Calculated properties

Calculations on B1 CdO (+0.75% axial strain in the [001] direction) with PET-OMAD-S (machine-learned potential) yield a lowest zone-center optical phonon frequency (negative if imaginary) of 243.1 cm⁻¹.

Calculations on BaHg3Mg2O6 (C2/m, monoclinic) with MACE-MPA-0 (machine-learned potential) yield a lowest zone-center optical phonon frequency (negative if imaginary) of 33.80 cm⁻¹.

With GGA-PBEsol, we obtain for CdHgS3Zn (P3m1, trigonal) a lowest zone-center optical phonon frequency (negative if imaginary) of 25.81 cm⁻¹.

Calculations on AuTaH6 (R-3m) with SevenNet-0 (machine-learned potential) (remark: doubtful: it relaxed to a cell whose proportions differ from the given one's by over 8%) yield a lowest zone-center optical phonon frequency (negative if imaginary) of -1052 cm⁻¹.